gaseous Al(iBu), name: isobutylaluminium by ωB97X-D3(BJ) -> zero-point energy 3.286 eV